Computed values

We ran DFT-r2SCAN on a (201)-oriented surface of Sc₄As₃S (Cmmm) and found that its work function is 3.67 eV.
We ran DFT-r2SCAN on a (100)-oriented surface of Ba₃ZnAl₄ (Pmmn) and found that its work function is 2.82 eV.
We ran DFT-r2SCAN on a (101̄0)-oriented surface of TiCrAs₂ (P3̄m1) and found that its work function is 5.04 eV.
We ran DFT-r2SCAN on a (001)-oriented surface of MnMoN₂ (Pbcm) and found that its work function is 3.66 eV.
We ran r²SCAN+rVV10 on a (101̄0)-oriented surface of CaGa₂P₂ (P6₃/mmc) and found that its work function is 3.58 eV.
When a (010)-oriented surface of IrCuB (Fdd2) is calculated with DFT-r2SCAN, the work function is 5.25 eV.
We ran r²SCAN+rVV10 on a (0001)-oriented surface of Ba₂N (R3̄m) and found that its work function is 3.18 eV.
When the (201) surface of SrCu3Si2 (C2/m) is calculated with DFT-r2SCAN, the work function is 3.22 eV.
We ran DFT-r2SCAN on a (010)-oriented surface of Ir₂ZrSi (Cmcm) and found that its work function is 3.69 eV.
We ran DFT-r2SCAN on the (10-11) surface of TmMn6Ge6 (P6/mmm) and found that its work function is 4.51 eV.
When a (110)-oriented surface of WPd₂ (Immm) is calculated with DFT-PBEsol, the work function is 5.13 eV.
When the (001) surface of ScPtZn (Cmcm) is calculated with DFT-r2SCAN, the work function is 3.97 eV.
We ran DFT-r2SCAN on the (101) surface of Sr2Ir2In (C2/c) and found that its work function is 3.34 eV.
When a (112̄0)-oriented surface of Zr₅CuBi₃ (P6₃/mcm) is calculated with DFT-r2SCAN, the work function is 3.93 eV.
We ran DFT-r2SCAN on the (110) surface of Pd6Cd2H (Fm-3m) and found that its work function is 4.64 eV.
We ran DFT-r2SCAN on a (303̄1)-oriented surface of YNi₅ (P6/mmm) and found that its work function is 3.96 eV.
We ran DFT-r2SCAN on a (112̄1)-oriented surface of YPd₂In (P6₃/mmc) and found that its work function is 3.80 eV.
When a (101̄7)-oriented surface of Th₂C (R3̄m) is calculated with DFT-r2SCAN, the work function is 2.81 eV.
We ran DFT-r2SCAN on a (310)-oriented surface of YZr₄N₅ (I4/m) and found that its work function is 1.89 eV.
When a (100)-oriented surface of BaMg₅Au₂ (Immm) is calculated with DFT-r2SCAN, the work function is 3.29 eV.
We ran r²SCAN+rVV10 on a (101̄)-oriented surface of Sc₃Sb₂Se (C2/m) and found that its work function is 3.74 eV.
When a (001)-oriented surface of ThSn₂ (Cmcm) is calculated with r²SCAN+rVV10, the work function is 3.83 eV.
We ran r²SCAN+rVV10 on a (011)-oriented surface of BaInSb (Pnma) and found that its work function is 2.51 eV.
When a (213̄0)-oriented surface of Ta₅Al₃B (P6₃/mcm) is calculated with DFT-r2SCAN, the work function is 4.67 eV.